Computed values

cubic IrTaSi in F-43m, cubic, compare: structure | PBE against the same structure | E_PBE − E_PBE(lower structure in the trial's report) 87 meV/atom
TiNiSi in P-62m, compare: structure | PBE against the same structure | E_PBE − E_PBE(lower structure in the trial's report) 39 meV/atom